When YMg2Ni (Cmcm) is calculated with r²SCAN, the imaginary part of the interband dielectric function at 3 eV is 6.7 and the imaginary part of the interband dielectric function at 5 eV is 4.0.

We ran r²SCAN on Ca6MgIn5 (Cmmm) and found that its imaginary part of the interband dielectric function at 3 eV is 7.5 and its imaginary part of the interband dielectric function at 5 eV is 3.4.

When Sc3MgCu8 (P3m1) is calculated with r²SCAN, the imaginary part of the interband dielectric function at 3 eV is 10 and the imaginary part of the interband dielectric function at 5 eV is 6.5.

We ran r²SCAN on Sc6RuTe2 (P-62m) and found that its imaginary part of the interband dielectric function at 3 eV is 13 and its imaginary part of the interband dielectric function at 5 eV is 7.8.

When Ca2Pt4ZnGa3 (P-4m2) is calculated with r²SCAN, the imaginary part of the interband dielectric function at 3 eV is 7.6 and the imaginary part of the interband dielectric function at 5 eV is 6.0.

We ran r2SCAN+rVV10 on Fr3TlAs (Cmcm) and found that its imaginary part of the interband dielectric function at 0.5 eV is 4.3, its imaginary part of the interband dielectric function at 0.75 eV is 5.2, its imaginary part of the interband dielectric function at 1 eV is 5.2, its imaginary part of the interband dielectric function at 1.25 eV is 5.9, its imaginary part of the interband dielectric function at 1.5 eV is 6.5 and its imaginary part of the interband dielectric function at 2 eV is 6.1.

When Pd2Ge3 (Pnma) is calculated with r²SCAN, the imaginary part of the interband dielectric function at 3 eV is 18 and the imaginary part of the interband dielectric function at 5 eV is 8.3.

When Th2Al2C3 (Pnnm) is calculated with r²SCAN, the imaginary part of the interband dielectric function at 0.5 eV is 2.1, the imaginary part of the interband dielectric function at 0.75 eV is 6.0, the imaginary part of the interband dielectric function at 1 eV is 11, the imaginary part of the interband dielectric function at 1.25 eV is 9.9, the imaginary part of the interband dielectric function at 1.5 eV is 15 and the imaginary part of the interband dielectric function at 2 eV is 18.

When Y4C5 (Pbam) is calculated with r²SCAN, the imaginary part of the interband dielectric function at 0.5 eV is 14, the imaginary part of the interband dielectric function at 0.75 eV is 12, the imaginary part of the interband dielectric function at 1 eV is 12, the imaginary part of the interband dielectric function at 1.25 eV is 10, the imaginary part of the interband dielectric function at 1.5 eV is 9.1 and the imaginary part of the interband dielectric function at 2 eV is 6.4.

When NaCl-type dysprosium monoselenide is calculated with r²SCAN, the imaginary part of the interband dielectric function at 3 eV is 1.4 and the imaginary part of the interband dielectric function at 5 eV is 5.4.

When ordered Zr0.5Ti0.5Pt3 (P63/mmc) is calculated with r²SCAN, the imaginary part of the interband dielectric function at 0.5 eV is 38, the imaginary part of the interband dielectric function at 0.75 eV is 36, the imaginary part of the interband dielectric function at 1 eV is 33, the imaginary part of the interband dielectric function at 1.25 eV is 29, the imaginary part of the interband dielectric function at 1.5 eV is 26 and the imaginary part of the interband dielectric function at 2 eV is 36.

We ran r²SCAN on FeNi3 (P4/mmm) and found that its imaginary part of the interband dielectric function at 0.5 eV is 44, its imaginary part of the interband dielectric function at 0.75 eV is 35, its imaginary part of the interband dielectric function at 1 eV is 27, its imaginary part of the interband dielectric function at 1.25 eV is 30, its imaginary part of the interband dielectric function at 1.5 eV is 29 and its imaginary part of the interband dielectric function at 2 eV is 24.

We ran r²SCAN on Ca2MgAl3 (R-3m) and found that its imaginary part of the interband dielectric function at 3 eV is 10 and its imaginary part of the interband dielectric function at 5 eV is 4.1.

We ran r²SCAN on A15 V3Ga (Pm-3n) and found that its imaginary part of the interband dielectric function at 0.5 eV is 76, its imaginary part of the interband dielectric function at 0.75 eV is 51, its imaginary part of the interband dielectric function at 1 eV is 41, its imaginary part of the interband dielectric function at 1.25 eV is 35, its imaginary part of the interband dielectric function at 1.5 eV is 28 and its imaginary part of the interband dielectric function at 2 eV is 28.

We ran r²SCAN on La2Ru4Ge3P (P4mm) and found that its imaginary part of the interband dielectric function at 3 eV is 13 and its imaginary part of the interband dielectric function at 5 eV is 9.7.

When LaAlSn2 (P4/mmm) is calculated with r²SCAN, the imaginary part of the interband dielectric function at 0.5 eV is 116, the imaginary part of the interband dielectric function at 0.75 eV is 81, the imaginary part of the interband dielectric function at 1 eV is 49, the imaginary part of the interband dielectric function at 1.25 eV is 38, the imaginary part of the interband dielectric function at 1.5 eV is 31 and the imaginary part of the interband dielectric function at 2 eV is 17.

When ScTiNi2Sn2 (R3m) is calculated with r²SCAN, the imaginary part of the interband dielectric function at 0.5 eV is 25, the imaginary part of the interband dielectric function at 0.75 eV is 8.0, the imaginary part of the interband dielectric function at 1 eV is 3.5, the imaginary part of the interband dielectric function at 1.25 eV is 4.6, the imaginary part of the interband dielectric function at 1.5 eV is 13 and the imaginary part of the interband dielectric function at 2 eV is 20.

We ran r²SCAN on HfZrIr (Pnma) and found that its imaginary part of the interband dielectric function at 3 eV is 14 and its imaginary part of the interband dielectric function at 5 eV is 12.

We ran r2SCAN+rVV10 on CuGe2Se4 (P-42m) and found that its imaginary part of the interband dielectric function at 3 eV is 4.9 and its imaginary part of the interband dielectric function at 5 eV is 9.9.

When Sc3RuAl3Ge2 (P-62m) is calculated with r²SCAN, the imaginary part of the interband dielectric function at 3 eV is 21 and the imaginary part of the interband dielectric function at 5 eV is 11.

When Hf4PTe5 (C2/m) is calculated with r2SCAN+rVV10, the imaginary part of the interband dielectric function at 0.5 eV is 14, the imaginary part of the interband dielectric function at 0.75 eV is 9.9, the imaginary part of the interband dielectric function at 1 eV is 11, the imaginary part of the interband dielectric function at 1.25 eV is 9.2, the imaginary part of the interband dielectric function at 1.5 eV is 11 and the imaginary part of the interband dielectric function at 2 eV is 18.

We ran r²SCAN on Hf5In2 (C2/m) and found that its imaginary part of the interband dielectric function at 3 eV is 16 and its imaginary part of the interband dielectric function at 5 eV is 9.2.

When Zr2InN (R-3m) is calculated with r²SCAN, the imaginary part of the interband dielectric function at 0.5 eV is 26, the imaginary part of the interband dielectric function at 0.75 eV is 29, the imaginary part of the interband dielectric function at 1 eV is 32, the imaginary part of the interband dielectric function at 1.25 eV is 27, the imaginary part of the interband dielectric function at 1.5 eV is 28 and the imaginary part of the interband dielectric function at 2 eV is 25.

We ran r²SCAN on Ca3In11 (Immm) and found that its imaginary part of the interband dielectric function at 3 eV is 12 and its imaginary part of the interband dielectric function at 5 eV is 3.3.

We ran r²SCAN on BaMg2AuGe (I4mm) and found that its imaginary part of the interband dielectric function at 3 eV is 11 and its imaginary part of the interband dielectric function at 5 eV is 5.8.

When Nb4InC2Bi (P-6m2) is calculated with r²SCAN, the imaginary part of the interband dielectric function at 3 eV is 17 and the imaginary part of the interband dielectric function at 5 eV is 12.

We ran r²SCAN on Hf4C2AsP (P-6m2) and found that its imaginary part of the interband dielectric function at 3 eV is 16 and its imaginary part of the interband dielectric function at 5 eV is 9.1.

We ran r²SCAN on CaAu2Ge (Pnma) and found that its imaginary part of the interband dielectric function at 0.5 eV is 84, its imaginary part of the interband dielectric function at 0.75 eV is 52, its imaginary part of the interband dielectric function at 1 eV is 34, its imaginary part of the interband dielectric function at 1.25 eV is 19, its imaginary part of the interband dielectric function at 1.5 eV is 14 and its imaginary part of the interband dielectric function at 2 eV is 11.

When Sr2LaAu6 (P6/mmm) is calculated with r²SCAN, the imaginary part of the interband dielectric function at 0.5 eV is 47, the imaginary part of the interband dielectric function at 0.75 eV is 22, the imaginary part of the interband dielectric function at 1 eV is 13, the imaginary part of the interband dielectric function at 1.25 eV is 13, the imaginary part of the interband dielectric function at 1.5 eV is 13 and the imaginary part of the interband dielectric function at 2 eV is 11.

We ran r²SCAN on La2RuPdC (P4/mmm) and found that its imaginary part of the interband dielectric function at 0.5 eV is 34, its imaginary part of the interband dielectric function at 0.75 eV is 25, its imaginary part of the interband dielectric function at 1 eV is 21, its imaginary part of the interband dielectric function at 1.25 eV is 19, its imaginary part of the interband dielectric function at 1.5 eV is 16 and its imaginary part of the interband dielectric function at 2 eV is 16.

We ran r²SCAN on CeRhC2 (P43) and found that its imaginary part of the interband dielectric function at 0.5 eV is 17, its imaginary part of the interband dielectric function at 0.75 eV is 8.1, its imaginary part of the interband dielectric function at 1 eV is 7.5, its imaginary part of the interband dielectric function at 1.25 eV is 10, its imaginary part of the interband dielectric function at 1.5 eV is 12 and its imaginary part of the interband dielectric function at 2 eV is 18.

We ran r²SCAN on Mg2RhPd (P4/mmm) and found that its imaginary part of the interband dielectric function at 0.5 eV is 29, its imaginary part of the interband dielectric function at 0.75 eV is 27, its imaginary part of the interband dielectric function at 1 eV is 27, its imaginary part of the interband dielectric function at 1.25 eV is 25, its imaginary part of the interband dielectric function at 1.5 eV is 24 and its imaginary part of the interband dielectric function at 2 eV is 16.